{"compound": "Cu₄CaSr", "space_group": "Imm2", "method": "r2SCAN", "volume per atom [Å³/atom]": 19.4}